Relaxed structures from a DFT study of the aqueous cleavage of the Si-N bond of SiF3-NHCH3 (a cluster model of SiCN) by H3PO4; 3 further explicit waters

They can include metastable forms and fragments. Learned potentials proposed many of the starting structures.

The reactants' complex (1 C, 3 F, 13 H, 1 N, 7 O, 1 P and 1 Si atoms, singlet), relaxed in B3LYP-D4 in a continuum of water:
27
pbc="F F F"
C 2.038 0.403 -2.004
N 0.722 0.094 -1.413
Si -0.264 -1.146 -1.94
F -1.733 -0.985 -1.356
F -0.368 -1.147 -3.529
F 0.163 -2.639 -1.568
O -1.914 -0.005 1.757
P -0.839 1.111 1.897
O 0.528 0.72 1.451
O -0.919 1.49 3.438
O -1.401 2.375 1.167
O -1.131 -2.429 1.729
O 1.498 -1.838 1.573
O -0.814 2.55 -1.337
H 2.3 1.447 -1.782
H 2 0.286 -3.096
H 2.832 -0.251 -1.609
H -1.193 2.444 0.166
H -1.592 -0.989 1.741
H 1.95 -2.021 0.736
H -0.299 2.186 3.718
H -1.462 -2.906 0.952
H -0.146 -2.364 1.61
H 0.697 0.275 -0.398
H 1.247 -0.885 1.528
H -0.306 1.725 -1.522
H -1.596 2.501 -1.91

The products' complex (1 C, 3 F, 13 H, 1 N, 7 O, 1 P and 1 Si atoms, singlet), relaxed in B3LYP-D4 in a continuum of water:
27
pbc="F F F"
C 1.198 0.042 -3.693
N -0.247 0.166 -3.381
Si 0.368 -1.759 0.064
F -0.843 -1.496 -1.012
F 0.297 -3.412 -0.287
F 1.895 -1.704 -0.509
O -0.574 1.736 -1.164
P -0.353 1.268 0.23
O 0.472 -0.028 0.39
O 0.429 2.368 1.04
O -1.749 1.04 0.94
O 0.734 1.708 3.543
O 0.063 -2.033 1.678
O -1.208 -0.208 3.21
H 1.327 -0.609 -4.567
H 1.709 -0.39 -2.825
H 1.599 1.041 -3.904
H -0.769 0.567 -4.17
H -0.406 0.779 -2.537
H -0.667 -0.747 -3.169
H 0.577 2.154 2.023
H 0.472 2.411 4.157
H 0.027 1.022 3.611
H -0.758 -0.972 2.768
H -0.046 -2.968 1.911
H -1.868 -0.579 3.815
H -1.679 0.602 1.841

An intermediate (1 C, 3 F, 13 H, 1 N, 7 O, 1 P and 1 Si atoms, singlet), relaxed in B3LYP-D4 in a continuum of water:
27
pbc="F F F"
C 1.713 1.72 -0.179
N 2.088 0.287 -0.066
Si 0.769 -1.061 0.354
F 2.051 -2.104 0.62
F -0.347 -2.286 0.712
F 0.764 -0.507 1.95
O -2.244 1.615 0.741
P -2.014 0.268 -0.025
O -2.7 0.296 -1.343
O -0.494 0.029 -0.137
O -2.582 -0.858 0.947
O 0.833 -1.601 -1.424
O -1.122 -1.195 -3.007
O -0.682 1.7 2.82
H 1.051 1.856 -1.04
H 2.619 2.326 -0.309
H 1.19 2.031 0.732
H 2.807 0.202 0.66
H -1.688 1.697 1.59
H -1.984 -1.637 0.996
H 2.563 0.008 -0.93
H 1.218 -2.474 -1.602
H 0.037 -1.438 -2.065
H -1.761 -0.621 -2.511
H -0.839 -0.671 -3.773
H -1.133 1.495 3.654
H -0.113 0.923 2.636

An intermediate (1 C, 3 F, 13 H, 1 N, 7 O, 1 P and 1 Si atoms, singlet), relaxed in B3LYP-D4 in a continuum of water:
27
pbc="F F F"
C 1.618 1.853 -1.892
N 1.211 0.504 -1.472
Si -0.38 -0.151 -1.54
F -1.167 -0.555 -2.914
F -1.095 1.409 -1.618
F 0.243 -1.741 -1.442
O -2.042 1.729 0.802
P -2.13 0.165 0.986
O -1.746 -0.246 2.357
O -3.628 -0.275 0.744
O -1.271 -0.486 -0.125
O 1.901 0.733 1.249
O 0.701 -1.098 2.53
O 0.817 -3.05 0.874
H 1.055 2.615 -1.339
H 2.686 1.994 -1.67
H 1.466 2.03 -2.971
H 1.934 -0.184 -1.677
H -1.777 1.98 -0.114
H 0.74 -1.916 1.906
H -4.006 -0.049 -0.125
H 1.619 0.639 0.295
H 1.584 1.607 1.526
H -0.266 -0.796 2.541
H 1.215 -0.339 2.038
H 0.147 -3.732 1.038
H 0.572 -2.642 0.014

An intermediate (1 C, 3 F, 13 H, 1 N, 7 O, 1 P and 1 Si atoms, singlet), relaxed in B3LYP-D4 in a continuum of water:
27
pbc="F F F"
C -2.994 -0.209 -1.504
N -2.413 -0.121 -0.156
Si -1.143 0.941 0.345
F -1.219 2.574 0.434
F -1.63 0.826 1.957
F -0.577 1.095 -1.266
O 1.172 -1.658 -0.571
P 1.597 -0.524 0.377
O 2.242 -1.156 1.629
O 2.67 0.35 -0.305
O 0.385 0.315 0.815
O 1.849 1.942 -2.085
O 2.932 0.348 3.561
O -1.107 -2.594 -0.192
H -3.747 -1.01 -1.524
H -2.219 -0.455 -2.243
H -3.482 0.728 -1.822
H -3.123 -0.251 0.563
H -1.437 -3.059 -0.977
H 2.524 -0.526 2.399
H 2.373 0.995 -1.069
H 2.06 1.652 -2.987
H 0.887 1.778 -1.974
H 3.637 0.965 3.304
H 2.193 0.915 3.838
H -1.649 -1.751 -0.127
H 0.22 -2.11 -0.42

An intermediate (1 C, 3 F, 13 H, 1 N, 7 O, 1 P and 1 Si atoms, singlet), relaxed in B3LYP-D4 in a continuum of water:
27
pbc="F F F"
C 2.105 -0.946 1.222
N 1.706 0.458 0.94
Si 1.362 0.958 -0.885
F 2.895 0.558 -1.233
F 1.128 1.502 -2.458
F 0.98 2.429 -0.309
O -1.853 -0.808 -2.317
P -1.321 -0.52 -0.877
O -1.989 0.596 -0.156
O 0.225 -0.239 -1.024
O -1.447 -1.919 -0.201
O -0.859 0.789 2.333
O -1.096 0.967 -4.027
O -1.159 -1.914 2.352
H 3.04 -1.173 0.697
H 2.247 -1.079 2.302
H 1.315 -1.62 0.873
H 0.861 0.675 1.501
H -1.613 -0.101 -3.016
H 2.431 1.083 1.312
H -1.068 -0.944 2.532
H -1.185 1.451 2.961
H -1.971 -2.187 2.807
H -0.295 1.302 -3.576
H -1.695 1.728 -4.085
H -1.394 0.891 1.51
H -1.349 -1.936 0.822

An intermediate (1 C, 3 F, 13 H, 1 N, 7 O, 1 P and 1 Si atoms, singlet), relaxed in B3LYP-D4 in a continuum of water:
27
pbc="F F F"
C -0.466 2.425 -1.215
N 0.319 1.202 -1.503
Si 1.476 0.431 -0.138
F 2.43 -0.312 1.067
F 1.474 1.876 0.708
F 2.835 0.901 -1.02
O -2.422 -0.951 0.806
P -0.913 -1.244 0.995
O -0.054 -0.009 0.756
O -0.826 -1.722 2.466
O -0.453 -2.356 0.012
O 1.362 -1.083 -1.051
O 1.568 -1.558 3.324
O -3.095 -0.107 -1.516
H 0.216 3.263 -1.03
H -1.081 2.257 -0.324
H -1.116 2.661 -2.069
H 0.904 1.372 -2.328
H -0.33 0.465 -1.798
H 1.645 -0.97 4.092
H 0.127 -1.682 2.871
H 2.217 -1.514 -1.196
H -2.691 -0.617 -0.129
H 1.983 -1.071 2.577
H 0.373 -1.972 -0.541
H -2.921 0.844 -1.604
H -2.561 -0.526 -2.211

An intermediate (1 C, 3 F, 13 H, 1 N, 7 O, 1 P and 1 Si atoms, singlet), relaxed in B3LYP-D4 in a continuum of water:
27
pbc="F F F"
C 0.235 -2.092 2.137
N 0.677 -1.809 0.744
Si 2.039 -0.469 0.471
F 3.002 -1.305 1.479
F 3.227 0.666 0.186
F 2.071 -0.954 -1.092
O -1.689 0.712 1.266
P -2.506 0.404 -0.05
O -3.882 -0.016 0.281
O -2.513 1.714 -0.929
O -1.691 -0.685 -0.839
O -0.125 2.672 -1.601
O 0.952 0.663 1.014
O -0.097 0.119 -2.67
H 1.083 -2.48 2.714
H -0.13 -1.168 2.597
H -0.572 -2.837 2.122
H 1.007 -2.686 0.326
H -0.151 -1.549 0.186
H 1.281 1.575 1.057
H -1.62 2.114 -1.15
H -1.065 -0.362 -1.594
H 0.49 2.786 -0.858
H -0.693 0.709 1.175
H 0.021 1.066 -2.428
H -0.105 3.511 -2.09
H 0.754 -0.301 -2.454
